First-principles data

The 99Ru Mössbauer spectrum of Ca2Ru3Ir2B4 (space group Fmmm, No. 69) was studied in r2SCAN, where its mean IS (vs. metallic Ru) equals -0.13 mm/s. Within r2SCAN+SOC, PbO (space group Fmm2) is found to have a spin splitting of the valence band of 0.00 meV and a conduction-band spin splitting of 120 meV. Within r2SCAN+U, YVF5 (space group C2/c, No. 15) is found to have a V/N of 15.1 A^3/atom. AcGaRuO6 (space group P-31c, No. 163) was studied in r2SCAN, where its ΔE_hull equals 42 meV per atom, its cohesive energy (E_coh) equals 5.35 eV per atom, its volumetric mass density equals 6.67 g/cm^3 and its formation energy with SOC equals -2.046 eV per atom. Within r2SCAN, MoCoP2 (space group P6_3/mmc, No. 194) is found to have an electric field gradient V_zz at Mo of -5.08 ×10²¹ V/m², a Mo quadrupolar asymmetry parameter η_Q of 0.00, an unsigned quadrupole coupling constant (QCC) of Mo of 2.70 MHz, a highest Mo NQR frequency of 0.811 MHz, an electric field gradient V_zz at Co of -0.21 ×10²¹ V/m² and a Co quadrupolar asymmetry parameter η_Q of 0.00. Ta3WMo (space group P-1) was studied in r2SCAN, where its elastic stiffness constant C11 equals 340 GPa, its elastic stiffness constant C12 equals 179 GPa, its elastic stiffness constant C13 equals 182 GPa, its elastic stiffness constant C22 equals 345 GPa, its elastic stiffness constant C23 equals 185 GPa and its elastic stiffness constant C33 equals 340 GPa. ScPt9Sn2 (space group P4/mmm, No. 123) was studied in r2SCAN, where its ⟨V_Bader⟩(Sc) equals 9.1 Å³, its ⟨V_Bader⟩(Pt) equals 17.5 Å³ and its ⟨V_Bader⟩(Sn) equals 13.5 Å³. Cs2PuS3 (space group P2_1/m, No. 11) was studied in r2SCAN+rVV10, where its hole effective mass along the b axis equals 0.66 m₀, its hole mass 19° off [101] equals 5.5 m₀ and its hole mass 4° off [10−1] equals 7.3 m₀. ZnAlF6 (space group R-3, No. 148) was studied in r2SCAN, where its V/N equals 11.0 A^3/atom. Within r2SCAN, the 193Ir Mössbauer spectrum of Sr3Ir4Zn4 (space group I-43m) is found to have a δ(Ir) relative to metallic Ir of 0.46 mm/s. Sr2CdCl6 (space group P2_1/c, No. 14) was studied in r2SCAN+rVV10, where its electric field gradient V_zz at Sr equals -3.35 ×10²¹ V/m², its Sr quadrupolar asymmetry parameter η_Q equals 0.16, its unsigned quadrupole coupling constant (QCC) of Sr equals 24.7 MHz, its highest Sr NQR frequency equals 4.11 MHz, its electric field gradient V_zz at Cd equals -3.96 ×10²¹ V/m² and its Cd quadrupolar asymmetry parameter η_Q equals 0.97. Within r2SCAN, Sc5Ru (space group C2/m, No. 12) is found to have a scandium 3d occupation number per atom of 1.8, a scandium 3d band centre (filled states only, Fermi level at zero) of -1.18 eV, a ruthenium 4d occupation number per atom of 7.5 and a ruthenium 4d band centre (filled states only, Fermi level at zero) of -2.22 eV. Sr2Cu(SeO3)3 (space group P-1) was studied in HSE06, where its theoretical smallest valence-to-conduction band separation at the same k-point equals 3.75 eV. Within r2SCAN, Y5Sn11 (space group Immm) is found to have an imaginary part of the interband dielectric function at 0.5 eV of 93, an imaginary part of the interband dielectric function at 0.75 eV of 62, an imaginary part of the interband dielectric function at 1 eV of 45, an imaginary part of the interband dielectric function at 1.25 eV of 36, an imaginary part of the interband dielectric function at 1.5 eV of 32 and an imaginary part of the interband dielectric function at 2 eV of 22. LaZr2Ga2 (space group I4/mmm, No. 139) was studied in r2SCAN, where its electric field gradient V_zz at La equals -3.37 ×10²¹ V/m², its La quadrupolar asymmetry parameter η_Q equals 0.00, its unsigned quadrupole coupling constant (QCC) of La equals 16.8 MHz, its highest La NQR frequency equals 3.59 MHz, its electric field gradient V_zz at Zr equals -4.68 ×10²¹ V/m² and its Zr quadrupolar asymmetry parameter η_Q equals 0.00. Within r2SCAN, IrPS (space group Pca2_1, No. 29) is found to have a CBM effective mass of 0.63 m₀.